Computed values

r2SCAN on r2SCAN+rVV10 geometries predicts that 2H-WSe2 (P63/mmc) with Ta on 4.17% of the W sites (6.7×10²⁰ cm⁻³) (bulk layered crystal, periodic array of neutral dopants, at the undoped r2SCAN+rVV10 lattice, no spin-orbit coupling) (remark: not checked against measurements) has an energy of the conduction valley at 0.25 of the way from K to H relative to the band edge (undoped host) of 0.255 eV, a change on doping in the energy of the conduction valley at 0.25 of the way from K to H relative to the band edge of 0.019 eV, a depth of the valence valley at K below the valence band edge (undoped host) of 0.225 eV and a change on doping in the depth of the valence valley at K below the valence band edge of -0.049 eV.

TASK on r2SCAN+rVV10 geometries predicts that Br-doped 2H-MoSe2 (P63/mmc, 6.25% of Se sites substituted, 2.0×10²¹ cm⁻³) (layered crystal in bulk form, neutral dopant superlattice, r2SCAN+rVV10 cell parameters of the undoped host, SOC excluded) (remark: not checked against measurements; its carriers are neither clearly free nor bound) has an energy of the conduction valley at 0.25 of the way from K to H relative to the band edge (undoped host) of 0.032 eV, a depth of the valence valley at K below the valence band edge (undoped host) of 0.330 eV and a change on doping in the depth of the valence valley at K below the valence band edge of -0.038 eV.

TASK on r2SCAN+rVV10 geometries predicts that Nb-substituted 2H-MoSe2 (P63/mmc, 4.17% of Mo replaced, N_Nb = 6.7×10²⁰ cm⁻³) (layered crystal in bulk form, neutral dopant superlattice, r2SCAN+rVV10 cell parameters of the undoped host, SOC excluded) (remark: not checked against measurements) has an energy of the conduction valley at 0.25 of the way from K to H relative to the band edge (undoped host) of 0.032 eV, a change on doping in the energy of the conduction valley at 0.25 of the way from K to H relative to the band edge of 0.019 eV, a depth of the valence valley at K below the valence band edge (undoped host) of 0.330 eV and a change on doping in the depth of the valence valley at K below the valence band edge of -0.064 eV.